DFT results

With DFT-LDA, we obtain for Sn on the Mg site in post-perovskite MgGeO3 in Cmcm, no. 63 (site fraction 1/6) (remark: doubtful: it includes the strain energy of another functional's geometry) a substitution energy of 5.10 eV.
Calculations on C on the N site in Al4NPAs2 in Pmm2, no. 25 (site fraction 1/4) with HSE03 yield a density of states within about 0.4 eV of the Fermi level of 0.143 states/eV per atom.
Calculations on Ga6Te4SeS in Cm, no. 8 with rVV10 yield a volume of 29.0 Å³ per atom.
With HISS, we obtain for the (10-11) surface plane of PdTl2F6 in P-3m1, no. 164 (10.4 Å thick film) a calculated smallest direct gap of 4.315 eV.
With HSE, we obtain for K3Mg2ZnAs3O12 in C2 a formation energy of -1.91 eV per atom.
Calculations on Sc3RhGaAl2SnGe in Pm, no. 6 with GGA-PBEsol yield a formation energy of -0.80 eV per atom.
With GGA-PBEsol, we obtain for Ga on the W site in WO3 in P4/nmm, no. 129 (site fraction 1/8) a substitution energy of 7.41 eV.
Calculations on the (110) surface plane of Hf2Pt2InSb in I-42d, no. 122 (6.7 Å thick film) with r2SCAN+D3(BJ) yield a surface energy of 2.13 J/m².
Calculations on a neutral H interstitial in Pt3B in P2221 (32-atom cell) with r2SCAN+SOC yield a density of states within about 0.4 eV of the Fermi level of 0.427 states/eV per atom.
With r2SCAN+D3(BJ)+SOC, we obtain for ScIBr in P21/m, no. 11 a density of states within about 0.4 eV of the Fermi level of 0.720 states/eV per atom.
With r²SCAN, we obtain for the (11-20) surface plane of LaPbSbO6 in P312, no. 149 (8.2 Å thick film) a calculated band gap of 2.01 eV.
Calculations on V3MnGa2C2 in P3m1, no. 156 with GGA-PBEsol yield an elastic constant C13 of 128.4 GPa, an elastic constant C33 of 313.9 GPa, an elastic constant C44 of 140.5 GPa, a largest spin moment on one atom of 1.457 μB and a Poisson's ratio (Hill average) of 0.232.
With optB88-vdW, we obtain for B on the Si site in scheelite-type ZrSiO4 (site fraction 1/10) (remark: doubtful: it includes the strain energy of another functional's geometry) a substitution energy of 3.68 eV.
Calculations on the (001) surface of Ca2BiF in P21/c (13.8 Å film) with HISS (remark: doubtful: it includes the strain energy of another functional's geometry) yield a surface energy of 0.41 J/m².
Calculations on the (11-20) surface plane of LiBeAs in P63mc, no. 186 (9.6 Å thick film) with r2SCAN+D4 yield an ionization energy of 4.15 eV.
Calculations on the (010) surface of MoCr in Cmmm (10.7 Å film) with DFT-LDA (remark: doubtful: it includes the strain energy of another functional's geometry) yield a surface energy of 3.17 J/m².
With GGA-PBEsol, we obtain for the neutral O vacancy (site 3 of 4) in MgCrP2O7 in C2, no. 5 (33-atom supercell) a calculated gap between filled and empty levels of 0.733 eV.
In the lab, MgTe (zincblende, F-43m) shows a band gap of 3.4 eV (direct, low temperature). With HSE06+D3, we obtain for MgTe in R-3m a calculated smallest direct gap of 3.013 eV.
Calculations on Y on the Gd site in GdPdCd in P-62m, no. 189 (doped with 11.1% yttrium) with GGA-PBEsol yield a density of states within about 0.4 eV of the Fermi level of 0.952 states/eV per atom, a spin polarisation near the Fermi level of -27.25 %, a net spin moment of the cell of 57.34 μB and a largest spin moment on one atom of 7.019 μB.
With SG4, we obtain for the neutral Sn vacancy (site 2 of 4) in Sn4S5Te3 in Pm, no. 6 (24-site supercell, all Δμ = 0 relative to the elemental phases) (remark: doubtful: it includes the strain energy of another functional's geometry) a formation energy of 1.90 eV.
With AM05, we obtain for neutral Sb on the Au site in Ni3AuSb8 in R-3, no. 148 (48-site supercell, all Δμ = 0 relative to the elemental phases) (remark: doubtful: it includes the strain energy of another functional's geometry) a formation energy of 0.54 eV.
With HSE06+D3, we obtain for S on the Cl site (site 2 of 3) in La2H2Cl3I in P3m1, no. 156 (site fraction 1/12) a calculated widest gap near the Fermi level of 3.425 eV, a calculated gap between filled and empty levels of 1.044 eV, a net spin moment of the cell of 1 μB and a largest spin moment on one atom of 0.497 μB.
Calculations on the (101) surface of Ti2Fe in I4/mmm (8.4 Å film) with CHGNet 0.3.0 (machine-learned potential) yield a surface energy of 1.97 J/m².
Calculations on the (111) surface plane of Rb2ReCl6 in Fm-3m, no. 225 (5.7 Å thick film) with GGA-PBEsol (remark: not the ground state) yield a surface energy of 0.07 J/m².
Calculations on a neutral P self-interstitial in Ga3P2As in C2/m, no. 12 (36-atom supercell) with r²SCAN yield a largest shift of a host atom of 1.215 Å.
With TASK, we obtain for LuHOSe in P21/m, no. 11 a calculated smallest direct gap of 4.306 eV.
With HSE, we obtain for the (11-20) surface plane of LaIrCoO6 in P312, no. 149 (5.0 Å thick film) (remark: doubtful) an electron affinity of 4.88 eV.
Calculations on the (001) surface plane of RhNbO4 in P2/c, no. 13 (5.1 Å thick film) with HSE yield a surface energy of 1.31 J/m².
With PET-OMat-S (machine-learned potential), we obtain for the (100) surface plane of NiAgCu2 in I4/mmm, no. 139 (5.6 Å thick film) a surface energy of 1.48 J/m².
With r²SCAN, we obtain for Hf substituting for Sc in ScVO4 in C2/c (1 in 4) a net spin moment of the cell of 0.999 μB and a largest spin moment on one atom of 0.470 μB.
With OFR2, we obtain for ScPtGa in P31m, no. 157 a density of states within about 0.4 eV of the Fermi level of 0.574 states/eV per atom.
With HSE, we obtain for KNa2P in Pmmn a lattice constant a of 4.923 Å, a lattice constant b of 6.445 Å, a lattice constant c of 7.080 Å, a density of 1.716 g/cm³, a mean distance to the nearest neighbour of 3.062 Å and a shortest distance between two atoms of 2.924 Å.